Computed values

Within HSE06 on r2SCAN geometries, a Ga atom (bonded to 5 O; 3.41 Å from the defect) at an O vacancy holding one H (charge -1; as H on metal; the missing O was bonded to 1 In, 1 Ga and 1 Zn; nearest metals In at 1.7 Å, Ga at 1.8 Å, Zn at 2.1 Å, Zn at 2.8 Å and Ga at 3.1 Å) in melt-quenched amorphous InGaZnO4 (quench rate 3 K/ps) (remark: such values missed their lab check; a learned potential made the glass; metals trap two of the electrons, and in HSE06 such forms are almost never as stable as charge +1) is found to have a quadrupole coupling C_Q of ⁷¹Ga of -19.1 MHz.